{"compound": "free-standing ZrO2 slab (parent phase: polar orthorhombic Pca21, orientation: (111), cation layers: 5)", "system": "polar along c, each face carrying 1 HF per 46 Å² surface cell", "method": "one-shot HSE06 on r2SCAN+rVV10 orbitals and geometries", "remark": "not checked against measurements; it may have no barrier to the lower form; sensitive to the arrangement of H; only metastable; the k-mesh can miss a band edge", "ionisation energy (polarization's positive face) [eV]": 6.98, "ionisation energy (polarization's negative face) [eV]": 8.47, "electron affinity (polarization's positive face) [eV]": 2.69, "electron affinity (polarization's negative face) [eV]": 4.17, "calculated band gap (counting any surface states) [eV]": 4.29}
{"compound": "amorphous phase of In-Ga-Zn-O with 5:1:3 cation stoichiometry", "system": "O atom (bonded to 2 In and 2 Zn; 3.96 Å from the defect) at interstitial H (charge -1; as a hydroxyl; nearest metals Zn at 2.4 Å, In at 2.6 Å, Zn at 2.6 Å, In at 2.7 Å and Zn at 2.9 Å)", "method": "r2SCAN meta-GGA", "remark": "such values missed their lab check; a learned potential made the glass; it may ionize in a larger cell; metals trap two of the electrons, and in HSE06 such forms are almost never as stable as charge +1; includes a lasting rearrangement of the glass", "quadrupole coupling C_Q of ¹⁷O [MHz]": 2.98, "field-gradient asymmetry η": 0.75}
{"compound": "amorphous phase of In-Ga-Zn-O with 4:2:3 cation stoichiometry", "system": "O atom (neighbours Zn at 2.00 Å (which has 5 O), In at 2.10 Å (4 O), In at 2.30 Å (5 O), In at 2.31 Å (5 O); 2.6 Å from the defect) at an O vacancy (charge 0; the missing O was bonded to 1 In, 1 Ga and 1 Zn; nearest metals Ga at 1.6 Å, Zn at 1.7 Å, In at 2.3 Å, In at 3.0 Å and Zn at 3.1 Å)", "method": "LAK with a full core hole on r2SCAN geometries", "remark": "such values missed their lab check; a learned potential made the glass", "shift of the onset of the O K-edge absorption (relative to the same atom without the defect) [eV]": -0.65, "shift of the centroid of the O K-edge absorption (relative to the same atom without the defect) [eV]": -0.15}
{"compound": "tetragonal lanthanum dicarbide", "space_group": "I4/mmm", "system": "r2SCAN-relaxed structure", "method": "r2SCAN with spin–orbit coupling + Boltzmann transport with a constant relaxation time", "remark": "the same calculation in r2SCAN missed its lab check on Hall coefficients for a constant mean free path", "ordinary weak-field Hall coefficient at 295 K (negative if electron-like) (field along a) [×10⁻¹⁰ m³/C]": -3.06, "ordinary weak-field Hall coefficient at 295 K (negative if electron-like) (field along c) [×10⁻¹⁰ m³/C]": -2.34, "ordinary weak-field Hall coefficient at 295 K (negative if electron-like) (averaged over directions) [×10⁻¹⁰ m³/C]": -2.82}
{"compound": "gaseous Mg(tBu)Cl", "system": "name: (tert-butyl)chloromagnesium", "method": "ωB97X-D3(BJ)", "zero-point energy [eV]": 3.317}
{"compound": "diamond cubic silicon", "space_group": "Fd-3m", "system": "native silicon interstitial, ground-state configuration in each charge state", "method": "HSE06 hybrid DFT", "change in formation energy at a hydrostatic volume change of -1.5% (charge +2, Fermi level at the valence band top) [meV]": 117, "change in formation energy at a hydrostatic volume change of +1.5% (charge +2, Fermi level at the valence band top) [meV]": -113, "change in formation energy at -2% biaxial strain in the (001) plane in the most favourable orientation (charge +2, Fermi level at the valence band top) [meV]": 375, "change in formation energy at +2% biaxial strain in the (001) plane in the most favourable orientation (charge +2, Fermi level at the valence band top) [meV]": 137, "change in formation energy at -1% strain under uniaxial stress along [110] in the most favourable orientation (charge +2, Fermi level at the valence band top) [meV]": 191, "change in formation energy at +1% strain under uniaxial stress along [110] in the most favourable orientation (charge +2, Fermi level at the valence band top) [meV]": 32}
{"compound": "gas-phase reaction Al(dmap)(CH3)2 → Al(CH3N(CH2)CH2CH(CH3)O)(CH3) + CH4", "system": "dmap: 1-dimethylamino-2-propoxide", "method": "PBE0-D3(BJ)", "magnitude of the transition state's imaginary frequency [cm-1]": 1389, "C-H distance in the transition state (breaking bond) [Å]": 1.59, "Al-C distance in the transition state (breaking bond) [Å]": 2.177, "C-H distance in the transition state (forming bond) [Å]": 1.396}
{"compound": "a 5-layer stack of BN in Ab Ca Bc Ca Ab stacking", "system": "sites lettered from the bottom, anions in capitals", "method": "DFT-LDA", "remark": "not checked against measurements", "mean electrostatic potential at layer 2's atoms minus layer 1's (from the bottom) [mV]": -131.4, "mean electrostatic potential at layer 3's atoms minus layer 2's (from the bottom) [mV]": -142.9, "mean electrostatic potential at layer 4's atoms minus layer 3's (from the bottom) [mV]": 142.9, "mean electrostatic potential at layer 5's atoms minus layer 4's (from the bottom) [mV]": 131.4}
{"compound": "hydroxylated monoclinic HfO2(-111), with 2.3 terminal OH and 2.3 bridging OH per nm²", "system": "adsorbed product of the step OH* + MeSO3H → O3SMe* + H2O, coverage 0.76 per nm²", "method": "r2SCAN on r2SCAN+rVV10 geometries", "remark": "the product may have lower forms", "shift of the vacuum level by the adsorbate (relative to the adsorbate-free surface) [eV]": -0.48}
{"compound": "reaction SiH3OO(g) → SiH3O(g) + O(g)", "system": "parent molecule: silylperoxyl radical", "method": "CCSD(T)//ωB97X-D3(BJ)", "remark": "not checked against measurements", "bond dissociation energy at 0 K [eV]": 2.59}
{"compound": "HfNiP", "space_group": "Pnma", "system": "r2SCAN structure, axes b < a < c", "method": "DFT (PBEsol)", "ballistic conductance per area (across the (111) plane) [×10¹⁵ S/m²]": 0.339}
{"compound": "transition state in the aqueous cleavage of the Ge-Ge bond of GeH2(GeH3)-GeH3 (a cluster model of germanium) by HF with acetic acid", "system": "3 further explicit waters, etchant at 1 mol/L, its parts already together, direct path with no adduct; at this point: Ge-F forms, Ge-Ge breaks and 2 H transfers", "method": "ωB97M-V/SMD//B3LYP-D4", "Ge-Ge Wiberg bond order (bond to the leaving group)": 0.08, "intrinsic atomic orbital charge on the central Ge [e]": 0.70, "intrinsic atomic orbital charge on the leaving Ge [e]": -0.22, "Ge-F Wiberg bond order (forming bond)": 0.53}